DFT results

We ran transition-state theory on rev-vdW-DF2//r2SCAN+rVV10 (no better than guessing on published processes) on the initial uptake of HfCl4 after the inhibitor benzenethiol (100 Pa; a layer with a one-molecule gap in each cell wherever it stays) on bare W(110) as against amorphous SiO2 with 4.1 × 10¹⁴ OH/cm² (under 10 Pa of precursor) (remark: this method missed its lab check on sticking probabilities; first steps on ideal surfaces, not a film's selectivity; one patch of a glass that a learned potential made; the slab has a lower form; this approach missed its lab check on selectivity; uptake on W(110) may be too high) and found that its log10 of the relative uptake rate on W(110) versus SiO2 at 150 °C is 0.1, its log10 of the relative uptake rate on W(110) versus SiO2 at 250 °C is 0.4 and its log10 of the relative uptake rate on W(110) versus SiO2 at 350 °C is 1.0.